Calculated properties

1. Ta₂N (P3̄1m), substitutional Hf impurity at the Ta site (Hf(Ta)): r2SCAN Bader charge of Hf 1.44 e, magnetic moment of Hf 0 μB, relaxation volume 2.3 Å³, shortest Hf-N distance 2.19 Å
2. MoSi2 (I4/mmm), cleavage through a sheet of Hf on Mo sites in the (001) plane, C11b structure, 2.44 Hf per nm² or 1 per 4 primitive cells of the plane, neutral cell, cut between atomic planes 1.33 Å apart, with Si outermost on both sides, with Hf on the relaxed surface after cleaving: r2SCAN Bader charge of Hf 1.42 e, shortest Hf-Si distance 2.618 Å, height of Hf above the outermost host atom -0.86 Å
3. clean monoclinic HfO₂(001) surface, surface Hf atom (bonded to 5 O, and to O and F of the adsorbate; 1.2 Å below the adsorbate-free surface's top heavy atom) beside reacted hexafluoroacetylacetone (enol) (split into C5HF6O2 (on Hf and O) and H (on O)), coverage 0.95 per nm²: r2SCAN on r2SCAN+rVV10 geometries (remark: the surface is metastable, as it has a lower form; other products may be lower) Bader charge of Hf (ground state) 2.64 e, Bader charge of Hf (with the core hole, counting its charge) 2.79 e
4. Hf/1H-WSe₂ free-standing monolayer with a four-Se vacancy cluster made of two adjacent empty columns (one Hf atom), where it lands: r2SCAN+rVV10 Bader charge of Hf 1.21 e, Hirshfeld moment of Hf 0.00 μB, net spin moment 0.0 μB, shortest Hf-W distance 2.65 Å, shortest Hf-Se distance 2.73 Å
5. TaN (P-62m), Hf on Ta's site, the lowest of the inequivalent sites: r2SCAN Bader charge of Hf 2.04 e, magnetic moment of Hf 0 μB, relaxation volume 2.1 Å³, shortest Hf-N distance 2.20 Å